Computed values

Task: estimate the SevenNet-0 (machine-learned potential) result for the (100) surface of CaSc2CO2 [I4/mmm] (5.9 Å film).
Answer: surface energy 1.01 J/m²

Q: What does MACE-MPA-0 (machine-learned potential) give for the (001) surface of rock-salt ZrC [Fm-3m] (14.0 Å film)?
A: The surface energy is 2.08 J/m².
In the lab, ZrC (Fm-3m) shows a mean surface energy of 0.9 J/m².

Task: estimate the DFT (PBEsol) result for the (10-10) surface of Mg3Zn2CdTe6 [P31m] (13.4 Å film).
Answer: surface energy 0.30 J/m²

Q: What does DFT (PBE) give for the (010) surface of BaSr [Cmmm] (13.4 Å film) (remark: doubtful: it includes the strain energy of another functional's geometry)?
A: The surface energy is 0.34 J/m².

Task: estimate the DFT (PBEsol) result for a (100) slab of titanium niobium nitride (Ti2NbN3) [C2/m] (12.9 Å thick layer) (remark: doubtful: it includes the strain energy of another functional's geometry).
Answer: surface energy 1.54 J/m²

Task: estimate the DFT (r2SCAN) result for a wurtzite InN(10-10) slab (9.3 Å thick layer).
Answer: surface energy 1.43 J/m²

Task: estimate the DFT (PBEsol) result for the (001) surface of Pd3B [Pnma] (7.2 Å film).
Answer: surface energy 1.66 J/m²

Q: What does DFT (PBE) give for an ordered TaAs0.5P0.5(010) slab [Imm2] (5.1 Å thick layer)?
A: The surface energy is 2.59 J/m².

Task: estimate the vdW-DF-cx result for the (010) surface of W3MoSi8 [Cmmm] (7.9 Å film) (remark: doubtful: it includes the strain energy of another functional's geometry).
Answer: surface energy 2.82 J/m²

Q: What does PET-OMAD-S+D3(BJ) (machine-learned potential) give for an ordered CdSe0.4Te0.6(010) slab [Cm] (4.6 Å thick layer)?
A: The surface energy is 0.45 J/m².

Q: What does DFT (PBEsol) give for a zircon-type ZrSiO4(110) slab (9.4 Å thick layer)?
A: The surface energy is 1.28 J/m².

Q: What does DFT (PBEsol) give for the (110) surface of TiTaRu2 [Fm-3m] (4.4 Å film)?
A: The surface energy is 2.43 J/m².

Q: What does DFT (r2SCAN) give for a fcc Ag(001) slab (6.2 Å thick layer)?
A: The surface energy is 1.02 J/m².
In the lab, Ag (Fm-3m) shows a mean surface energy of 1.14 J/m².

Q: What does optB86b-vdW give for a (001) slab of lead fluoride (PbF2) [P41212] (8.0 Å thick layer) (remark: doubtful: it includes the strain energy of another functional's geometry)?
A: The surface energy is 0.43 J/m².

Task: estimate the DFT (PBE) result for a MnP-type NiSi(001) slab [Pnma] (11.3 Å thick layer).
Answer: surface energy 1.88 J/m²

Task: estimate the PET-MAD-S 1.6 (machine-learned potential) result for an ordered Mg0.5Zn0.5S0.5Se0.5(11-20) slab [P3m1] (10.1 Å thick layer).
Answer: surface energy 0.41 J/m²